First-principles data

Formula  Space group  System  Functional  Remark  Result
amorphous In-Ga-Zn oxide (In:Ga:Zn = 10:1:1)  -  In atom (bonded to 6 O; to 5 O without the defect; 3.14 Å from the defect) at interstitial H (charge -1; as a hydroxyl; nearest metals In at 2.4 Å, In at 2.5 Å, In at 2.5 Å, In at 2.6 Å and In at 3.1 Å)  r2SCAN  such values missed their lab check, which had only other elements; a learned potential made the glass; it may ionize in a larger cell; metals trap two of the electrons, and in HSE06 such forms are almost never as stable as charge +1; includes a lasting rearrangement of the glass; the sign means little, as η is near 1  quadrupole coupling C_Q of ¹¹⁵In -224 MHz; field-gradient asymmetry η 0.95
glassy InGaZnO4  -  In atom (neighbours O at 2.15, 2.18, 2.18, 2.26 and 2.30 Å; H at 1.89 Å; nearest metal Ga at 3.02 Å; 1.89 Å from the defect) at interstitial H (charge -1; as H on metal; nearest metals In at 1.9 Å, In at 1.9 Å, Ga at 2.8 Å, Ga at 2.8 Å and Zn at 3.2 Å)  LAK ΔSCF on r²SCAN geometries  not checked against measurements; a learned potential made the glass; usually not the lowest form at this charge; includes a lasting rearrangement of the glass; without the cell's charged background, about 0.2 eV higher per unit of positive charge  core-level In 3d binding-energy shift (relative to its element's mean in the defect-free film) 0.09 eV
isolated system of one neutral manganese atom and one neutral cobalt atom  -  energy: CM frame, scattering: classical, potential: repulsive part, state: lowest found  scalar-relativistic MP2  not checked against measurements; less sure, as one determinant describes the pair poorly; far from CCSD(T), as second order isn't enough  momentum-transfer cross section (at 100 eV) 2.93 Å²; momentum-transfer cross section (at 300 eV) 1.86 Å²; momentum-transfer cross section (at 1000 eV) 1.02 Å²; momentum-transfer cross section (at 3000 eV) 0.542 Å²
CaF2  Fm-3m  oxygen interstitial defect  r²SCAN with HSE06 band edges  a lower state may be missing; the carriers may be the host's own; a charge may not be stable  highest stable charge 2 e